Calculated properties

- InGaZnO$_4$ in P2/m, #10, interstitial oxygen, Ga and Zn ordered in rows, charge -1, spin 1/2, about Cs symmetry, nucleus: In with 7 O at 2.17 to 2.36 Å, 3.94 Å from the atom with the most spin: r2SCAN on HSE06 geometries (remark: this charge is never the stable one; the state is in doubt) C$_Q$(¹¹⁵In) 174 MHz, spin-up minus spin-down electron count in the atom's Voronoi cell -0.001 electrons